Computed values

When ordered Mg0.5Zn0.5SnO2 [#129] (at 2 GPa) is calculated with PBE+D3(BJ) (remark: doubtful), the electron effective mass is 0.60 m₀.
When ceria (cerium dioxide) [#225] ((111) biaxial strain, ε∥ = +2%, ε⊥ = 0) is calculated with MS2 (remark: doubtful), the electron effective mass is 3.72 m₀.
When ordered W0.75Mo0.25Se2 [#44] ((010) in-plane biaxial strain of -0.75%) is calculated with TPSS (remark: doubtful), the electron effective mass is 0.45 m₀.
When LuSbO4 [#18] is calculated with GGA-PBE, the electron effective mass is 0.34 m₀.
Experimentally, unstrained SnO2 (P42/mnm) has an electron mass of 0.3 m_e (density-of-states). When anatase-type stannic oxide ((001) in-plane biaxial strain of -1.2%) is calculated with r²SCAN, the electron effective mass is 0.24 m₀.
We ran GGA-PBEsol on Ba2SrTi3O9 [#38] ((001) biaxial strain, ε∥ = +1.6%, ε⊥ = 0) and found that its electron effective mass is 0.72 m₀.
When ordered Mg0.5Cd0.5GeO3 [#31] is calculated with GGA-PBEsol, the electron effective mass is 0.27 m₀.
When Ba2ZrSnO6 [#225] is calculated with RPBE, the electron effective mass is 0.45 m₀.
We ran GGA-PBE on cubic PbZrO3 [Pm-3m] and found that its electron effective mass is 0.28 m₀.
We ran GGA-PBE on CaBi2SnO6 [R-3] (-1.5% biaxial strain in the (0001) plane) and found that its electron effective mass is 0.55 m₀.
We ran BLYP on Sr2ZrSnO6 [#87] and found that its electron effective mass is 0.46 m₀.
When Sc5In2N7 [R-3m] (+2.25% biaxial strain in the (0001) plane, other dimensions held) is calculated with GGA-PBE, the electron effective mass is 0.53 m₀.
We ran GLLB-SC on hafnium orthosilicate [#113] (at 2.5 GPa) and found that its electron effective mass is 2.36 m₀.
We ran PBE+D3(BJ) on ordered W0.5Mo0.5SSe [#156] ((0001) in-plane biaxial strain of +1.5%) (remark: doubtful) and found that its electron effective mass is 0.61 m₀.
When ordered Ge0.5Si0.5O2 [#187] (at 2 GPa) is calculated with LAK, the electron effective mass is 0.54 m₀.
We ran GGA-PBE on ZrGe2N4 [#160] (+3% uniaxial strain parallel to [0001]) and found that its electron effective mass is 0.13 m₀.
We ran GGA-PBEsol on ScAlN2 [P-4m2] and found that its electron effective mass is 0.61 m₀.
When Li4TeO5 [#2] ((010) in-plane biaxial strain of -3%) is calculated with GGA-PBE, the electron effective mass is 0.68 m₀.
When GeFCl [#129] is calculated with GLLB-SC, the electron effective mass is 0.55 m₀.
When Ga5AlP4As2 [#8] is calculated with GGA-PBE, the electron effective mass is 0.13 m₀.
We ran rev-vdW-DF2 on Y2Ge2O5 [#164] and found that its electron effective mass is 0.42 m₀.
We ran GGA-PBEsol on tetragonal PbTiO3 [P4mm] (at 4 GPa) (remark: doubtful) and found that its electron effective mass is 0.71 m₀.
When Sr3HfTi2O9 [P-3m1] is calculated with mBJ, the electron effective mass is 0.88 m₀.
We ran GGA-PBE on LiAu7O4 [C2/m] and found that its electron effective mass is 1.69 m₀.